Simulation summary

When the (201) Y2Os3B5 surface [C2] is calculated with r2SCAN meta-GGA, the surface energy γ is 2.17 J m-2.
We ran time-dependent r2SCAN on GeV4Se8 [I-4m2] and found that its energy of the dominant peak in the electron energy-loss spectrum from time-dependent DFT is 19.9 eV.